crystal; symmetry; theory; result
TlSrMn2Br8; P-3; r2SCAN+U+rVV10; "Mn spin moment magnitude (with SOC) 4.27 μ_B; total spin moment (SOC included) 9.02 μB per formula unit"
Ba4YPu3O12; Im-3m; r2SCAN; Pu spin moment magnitude (with SOC) 3.11 μ_B
NpPtRb₂O₆; I4/mmm; r2SCAN; "Pt spin moment magnitude (with SOC) 0.34 μ_B; Np spin moment magnitude (with SOC) 0.28 μ_B; total spin moment (SOC included) 0.76 μB per formula unit"
Pt₃Pd₄V; Pmmn; r2SCAN; V spin moment magnitude (with SOC) 0.91 μ_B
AmCs₄O₄; C2/m; r2SCAN; "Am spin moment magnitude (with SOC) 4.41 μ_B; total spin moment (SOC included) 4.84 μB per formula unit"
IrMnLaGe₂; I-4m2; r2SCAN; Mn spin moment magnitude (with SOC) 3.56 μ_B
WCsH₂F₈; P-1; r2SCAN+U; "W spin moment magnitude (with SOC) 0.41 μ_B; total spin moment (SOC included) 0.97 μB per formula unit"
CaPuO₈Se₂; P-1; r2SCAN; "Pu spin moment magnitude (with SOC) 1.52 μ_B; total spin moment (SOC included) 1.87 μB per formula unit"
Na2HgNiF7; Imma; r2SCAN+U; Ni spin moment magnitude (with SOC) 0.91 μ_B
Sc4Co2Au; R-3m; r2SCAN; Co spin moment magnitude (with SOC) 1.08 μ_B
RbKPuF6; P-31c; r2SCAN; "Pu spin moment magnitude (with SOC) 3.36 μ_B; total spin moment (SOC included) 3.86 μB per formula unit"
Pt₂Pd₅Ni₂; C2/m; r2SCAN; "Ni spin moment magnitude (with SOC) 1.14 μ_B; Pd spin moment magnitude (with SOC) 0.27 μ_B; Pt spin moment magnitude (with SOC) 0.37 μ_B; total spin moment (SOC included) 4.15 μB per formula unit"
Ni4Pt5; I4/mmm; r2SCAN; "Ni spin moment magnitude (with SOC) 1.01 μ_B; Pt spin moment magnitude (with SOC) 0.20 μ_B; total spin moment (SOC included) 4.71 μB per formula unit"
Li₂CmMo₄PoO₁₆; P-4; r2SCAN; magnitude of the Cm spin magnetic moment with spin-orbit coupling 6.28 μ_B
NpRb₂F₇; C2/c; r2SCAN; "Np spin moment magnitude (with SOC) 1.65 μ_B; total spin moment (SOC included) 1.87 μB per formula unit"
VAlAc₃S₇; P6₃; r2SCAN; V spin moment magnitude (with SOC) 2.30 μ_B
Cr2RhPt; Pmm2; r2SCAN; Cr spin moment magnitude (with SOC) 2.92 μ_B
Co₂AgTlCl₆; C2/c; r2SCAN+U+rVV10; Co spin moment magnitude (with SOC) 2.56 μ_B
Pt₄Ni₄Co₅; I4/m; r2SCAN; "Co spin moment magnitude (with SOC) 2.09 μ_B; Ni spin moment magnitude (with SOC) 0.87 μ_B; Pt spin moment magnitude (with SOC) 0.34 μ_B; total spin moment (SOC included) 14.30 μB per formula unit"
PdAgTl₂Cl₆; I4/m; r2SCAN+rVV10; "Pd spin moment magnitude (with SOC) 0.55 μ_B; total spin moment (SOC included) 0.84 μB per formula unit"
AmTe2O5Br; I4/mmm; r2SCAN+rVV10; Am spin moment magnitude (with SOC) 5.47 μ_B
NpZn₂RbCl₈; R-3; r2SCAN+U; "Np spin moment magnitude (with SOC) 3.59 μ_B; total spin moment (SOC included) 3.88 μB per formula unit"
CoRh2Ir9; P4/mmm; r2SCAN; Co spin moment magnitude (with SOC) 1.96 μ_B
PdIrTi₂; P4/mmm; r2SCAN; Ti spin moment magnitude (with SOC) 0.40 μ_B
MnAl2I6Cl2; C2/m; r2SCAN+U+rVV10; Mn spin moment magnitude (with SOC) 4.54 μ_B
Zn₄Cu₅Te₃O₁₈; C2/c; r2SCAN; Cu spin moment magnitude (with SOC) 0.67 μ_B
Rb4ScPu3S8; R-3m; r2SCAN+rVV10; "Pu spin moment magnitude (with SOC) 4.54 μ_B; total spin moment (SOC included) 14.54 μB per formula unit"
Sn₂NpTlCl₈; P-1; r2SCAN+rVV10; "Np spin moment magnitude (with SOC) 3.55 μ_B; total spin moment (SOC included) 3.88 μB per formula unit"
Hf₂UNa₂Se₆; C2/m; r2SCAN+rVV10; "U spin moment magnitude (with SOC) 2.31 μ_B; Hf spin moment magnitude (with SOC) 0.18 μ_B; total spin moment (SOC included) 3.41 μB per formula unit"
Os₂Ra₃O₉; R-3m; r2SCAN; Os spin moment magnitude (with SOC) 0.58 μ_B
V2RhPt5; Amm2; r2SCAN; "V spin moment magnitude (with SOC) 1.02 μ_B; Rh spin moment magnitude (with SOC) 0.32 μ_B; total spin moment (SOC included) 1.46 μB per formula unit"
NpPa₂PbO₈; I-4m2; r2SCAN; "Np spin moment magnitude (with SOC) 2.53 μ_B; total spin moment (SOC included) 2.86 μB per formula unit"